crystal & symmetry & case & functional & remark & result \\
\hline
hexagonal La2O3 & P-3m1 & Y on La's site, charge -1, spin 1/2, about Cs symmetry, nucleus: La with 7 O at 2.37 to 2.90 Å, 3.73 Å from the atom with the most spin, mean of 2 alike & HSE06 & the defect's images may have set the spin's place & Voronoi spin population of the atom 0.075 electrons; PAW-sphere p spin population of the atom 0.002 electrons; N$_{d}$↑ − N$_{d}$↓ in the atom's PAW sphere 0.033 electrons; atomic f spin population ρ$_{f}$ (PAW sphere) 0.009 electrons \\
C-type yttrium oxide & - & Ca incorporated on the Y sublattice complexed with Hf incorporated on the Y sublattice, charge -1, spin 1/2, on the Y site with 6 O at a mean 2.28 Å and the Y site with 6 O at a mean 2.28 Å, about C1 symmetry, nucleus: Y with 6 O at 2.24 to 2.38 Å, 3.8 Å from the atom with the most spin & PBEsol on HSE06 geometries & - & Voronoi spin population of the atom 0.133 electrons \\
cubic diamond (carbon) & - & substitutional Mg impurity complexed with H at an interstitial site, charge 0, spin 1/2, about Cs symmetry, nucleus: C with 4 C at 1.46 to 1.56 Å, 1.46 Å from the atom with the most spin, mean of 2 alike & r2SCAN on HSE06 geometries & - & Voronoi spin population of the atom 0.001 electrons \\
monoclinic hafnium oxide & - & Hg incorporated on the Hf sublattice, charge -3, spin 1/2, about C1 symmetry, nucleus: Hf with 7 O at 2.06 to 2.21 Å, 3.89 Å from the atom with the most spin & DD-PBE0 on HSE06 geometries & this charge is never the stable one & Voronoi spin population of the atom 0.011 electrons \\
sinoite (disilicon dinitride oxide) & - & Ni incorporated on the Si sublattice, charge +1, spin 5/2, about C1 symmetry, nucleus: Si with 1 O at 1.61 Å and 3 N at 1.70 to 1.75 Å, 3.06 Å from the atom with the most spin & DD-PBE0 on HSE06 geometries & - & Voronoi spin population of the atom 0.005 electrons \\
3C-silicon carbide & - & Cu incorporated on the Si sublattice, 3C polytype, charge 0, spin 3/2, about Td symmetry, nucleus: Si with 4 C at 1.88 to 1.89 Å, 5.34 Å from the atom with the most spin, mean of 12 alike & HSE06 & - & Voronoi spin population of the atom -0.001 electrons \\
ZB gallium arsenide & - & Ga on the As site complexed with S incorporated on the As sublattice, charge 0, spin 1/2, about C1 symmetry, nucleus: Ga with 1 Ga at 2.43 Å and 3 As at 2.46 to 2.51 Å, 2.43 Å from the atom with the most spin & r2SCAN on HSE06 geometries & sensitive to the k-mesh & Voronoi spin population of the atom 0.061 electrons \\
alpha-alumina & - & N incorporated on the O sublattice complexed with Si incorporated on the Al sublattice, charge -1, spin 1/2, about C1 symmetry, nucleus: Si with 1 N at 1.68 Å and 2 O at 1.76 to 1.77 Å, part of the defect and with the most spin & HSE06 & this charge is never the stable one & Voronoi spin population of the atom 0.528 electrons; spin-up minus spin-down s occupation in the atom's PAW sphere 0.214 electrons; PAW-sphere p spin population of the atom 0.167 electrons; N$_{d}$↑ − N$_{d}$↓ in the atom's PAW sphere 0.008 electrons \\
anatase titanium dioxide & - & Co incorporated on the Ti sublattice, charge +2, spin 3/2, about C1 symmetry, nucleus: Ti with 6 O at 1.86 to 2.32 Å, 3.13 Å from the atom with the most spin & DD-PBE0 on HSE06 geometries & a lower, rearranged state exists & Voronoi spin population of the atom -0.015 electrons \\
bixbyite In2O3 & Ia-3 & Mo on In's site next to interstitial F, charge 0, spin 1, on the In site with 6 O at a mean 2.19 Å, about C1 symmetry, nucleus: In with 6 O at 2.13 to 2.22 Å, 3.35 Å from the atom with the most spin & HSE06 & - & Voronoi spin population of the atom 0.006 electrons; spin-up minus spin-down s occupation in the atom's PAW sphere 0.006 electrons; PAW-sphere p spin population of the atom 0.002 electrons \\
HZO & No. 7 & F incorporated on the O sublattice complexed with N incorporated on the O sublattice, polar orthorhombic phase, Hf and Zr in alternate (001) planes, charge -1, spin 1/2, on the O site with 1 Hf and 2 Zr at a mean 2.11 Å and the O site with 2 Hf and 2 Zr at a mean 2.19 Å, about C1 symmetry, nucleus: Zr with 6 O at 2.11 to 2.41 Å and 1 F at 2.17 Å, with the most spin & r2SCAN on HSE06 geometries & - & Voronoi spin population of the atom 0.399 electrons \\
zinc-blende GeSi & No. 216 & Au incorporated on the Si sublattice, an ordered alloy, charge +1, spin 1, about C1 symmetry, nucleus: Si with 4 Ge at 2.39 to 2.40 Å, 3.96 Å from the atom with the most spin & HSE06 & the ground state is unsure & Voronoi spin population of the atom 0.039 electrons; spin-up minus spin-down s occupation in the atom's PAW sphere 0.001 electrons; PAW-sphere p spin population of the atom 0.011 electrons; N$_{d}$↑ − N$_{d}$↓ in the atom's PAW sphere 0.003 electrons \\
rock-salt magnesium oxide & - & Hf incorporated on the Mg sublattice, charge +1, spin 1/2, about D4h symmetry, nucleus: Hf with 6 O at 2.08 to 2.17 Å, part of the defect and with the most spin & PBEsol on HSE06 geometries & not a gapped ground state in this method & Voronoi spin population of the atom 0.451 electrons \\
quartz (silica) & No. 154 & P incorporated on the Si sublattice complexed with Zr incorporated on the Si sublattice, charge 0, spin 1/2, about C1 symmetry, nucleus: Si with 4 O at 1.61 to 1.63 Å, 3.02 Å from the atom with the most spin & r2SCAN on HSE06 geometries & this charge is never the stable one & Voronoi spin population of the atom 0.012 electrons \\
wurtzite aluminum nitride & - & Sc incorporated on the Al sublattice complexed with Zr incorporated on the Al sublattice, charge -1, spin 1, about Cs symmetry, nucleus: N with 2 Al at 1.80 Å, 1 Zr at 2.09 Å and 1 Sc at 2.12 Å, 2.09 Å from the atom with the most spin & r2SCAN on HSE06 geometries & - & Voronoi spin population of the atom 0.089 electrons \\
zinc-blende gallium phosphide & No. 216 & N incorporated on the P sublattice complexed with a missing Ga atom, charge -1, spin 1, about C3v symmetry, nucleus: Ga with 4 P at 2.36 to 2.39 Å, 2.36 Å from the atom with the most spin, mean of 6 alike & DD-PBE0 on HSE06 geometries & - & Voronoi spin population of the atom 0.020 electrons \\
β-silicon nitride & - & Si on the N site complexed with Ti incorporated on the Si sublattice, charge +3, spin 1, on the N site with 3 Si at a mean 1.74 Å, about Cs symmetry, nucleus: Ti with 6 N at 2.47 to 2.61 Å and 3 Si at 2.71 to 2.80 Å, part of the defect and with the most spin & DD-PBE0 on HSE06 geometries & - & Voronoi spin population of the atom 1.729 electrons \\
m-zirconia & - & Si incorporated on the Zr sublattice complexed with H at an interstitial site, charge 0, spin 1/2, about C1 symmetry, nucleus: Si with 3 O at 1.63 to 1.66 Å and 1 Zr at 2.87 Å, part of the defect and with the most spin & DD-PBE0 on HSE06 geometries & this charge is never the stable one & Voronoi spin population of the atom 0.387 electrons \\
diamond cubic silicon & - & substitutional Au impurity complexed with a substitutional S impurity, charge +1, spin 1, about C3v symmetry, nucleus: Si with 4 Si at 2.35 to 2.36 Å, 5.9 Å from the atom with the most spin, mean of 3 alike & HSE06 & the ground state is unsure & Voronoi spin population of the atom 0.019 electrons; spin-up minus spin-down s occupation in the atom's PAW sphere 0.001 electrons; PAW-sphere p spin population of the atom 0.008 electrons \\
rutile tin dioxide & - & Cd incorporated on the Sn sublattice, charge +1, spin 3/2, about C1 symmetry, nucleus: Sn with 6 O at 2.05 to 2.07 Å, 3.77 Å from the atom with the most spin, mean of 2 alike & HSE06 & - & Voronoi spin population of the atom -0.002 electrons; spin-up minus spin-down s occupation in the atom's PAW sphere -0.003 electrons; PAW-sphere p spin population of the atom -0.002 electrons; N$_{d}$↑ − N$_{d}$↓ in the atom's PAW sphere 0.004 electrons; atomic f spin population ρ$_{f}$ (PAW sphere) 0.001 electrons \\
HfSiO4 & I41/amd & Sn on Hf's site, charge -1, spin 1/2, about D2d symmetry, nucleus: Sn with 8 O at 2.20 to 2.40 Å, part of the defect and with the most spin & r2SCAN on HSE06 geometries & this charge is never the stable one & Voronoi spin population of the atom 0.441 electrons \\
h-boron nitride & No. 194 & N on the B site complexed with H at an interstitial site, at the measured lattice, charge 0, spin 1/2, about Cs symmetry, nucleus: N with 1 H at 1.00 Å and 2 B at 1.42 Å, 2.41 Å from the atom with the most spin & r2SCAN on HSE06 geometries & - & Voronoi spin population of the atom 0.024 electrons \\